Computed values

crystal  symmetry  system  functional  result
In₂PAs  #25  +4.5% biaxial strain parallel to (001)  PET-OMAD-S (machine-learned potential)  total energy per atom referenced to zero strain 22.76 meV/atom; ⟨σ_∥⟩ (tension positive) 2.856 GPa
α-GeSe  Pnma  +1% biaxial strain in the (100) plane  LDA  total energy per atom referenced to zero strain 1.452 meV/atom; ⟨σ_∥⟩ (tension positive) 1.108 GPa
SrCaC₂O₆  #26  +2.25% biaxial strain parallel to (001)  r²SCAN  total energy per atom referenced to zero strain 3.745 meV/atom; ⟨σ_∥⟩ (tension positive) 2.346 GPa
Ba2BiTaO6  C2/m  -1% biaxial strain in the (100) plane  GGA-PBEsol  total energy per atom referenced to zero strain 3.080 meV/atom; ⟨σ_∥⟩ (tension positive) -2.981 GPa
In₃GaSbBi₃  #25  uniaxial strain ε = -0.5% along [100]  GGA-PBEsol  total energy per atom referenced to zero strain 0.085 meV/atom; σ_uniaxial (tensile > 0) -0.201 GPa
Sc5Al2N7  C2/m  -1.5% biaxial strain in the (001) plane, other dimensions held  GGA-PBEsol  total energy per atom referenced to zero strain 9.207 meV/atom; ⟨σ_∥⟩ (tension positive) -9.084 GPa
tungsten molybdenum oxide W₂MoO₉  #164  uniaxial strain ε = -1.5% along [0001]  r²SCAN  total energy per atom referenced to zero strain 1.984 meV/atom; σ_uniaxial (tensile > 0) -2.899 GPa
In2GaSb3  Imm2  +0.8% uniaxial strain along [010]  GGA-PBEsol  total energy per atom referenced to zero strain 0.295 meV/atom; σ_uniaxial (tensile > 0) 0.510 GPa